DFT results

Y₂C [R-3m] by LDA → shear modulus G 27 GPa, Young's modulus of elasticity 70 GPa
Mg₃WO₆ [R-3] by r²SCAN → shear modulus G 73 GPa, Young's modulus of elasticity 188 GPa
PtGe₂Si₃As₂ [P-1] by r2SCAN+rVV10 → shear modulus G 73 GPa, Young's modulus of elasticity 178 GPa
YNi₄Ge [Cmmm] by r²SCAN → shear modulus G 73 GPa, Young's modulus of elasticity 190 GPa
Na₆Sn₂(BO₃)₄(SO₄) [Fd-3] by r²SCAN → shear modulus G 43 GPa, Young's modulus of elasticity 108 GPa
ZnSc4Ga2SnS12 [P21] by r²SCAN → shear modulus G 19 GPa, Young's modulus of elasticity 48 GPa
Cr8MnNi3 [C2/m] by r²SCAN → shear modulus G 92 GPa, Young's modulus of elasticity 222 GPa
CoAl3Si2O10 [Pca21] by r²SCAN → shear modulus G 93 GPa, Young's modulus of elasticity 238 GPa
ScZr2NbN4 [I-4m2] by r²SCAN → shear modulus G 164 GPa, Young's modulus of elasticity 407 GPa
CdZn₃Se₄ [P-43m] by r2SCAN+rVV10 → shear modulus G 24 GPa, Young's modulus of elasticity 65 GPa
Ti9V9Zn17Ga37 [Immm] by r²SCAN → shear modulus G 69 GPa, Young's modulus of elasticity 171 GPa
Ru2W3O12 [Cmm2] by r²SCAN → shear modulus G 74 GPa, Young's modulus of elasticity 197 GPa